Simulation summary

tetragonal CdHgZn2S4 in P-42m, #111, neutral Hg-site vacancy, relative to the pure elements, supercell of 32 atoms / DFT-r2SCAN / formation energy 2.94 eV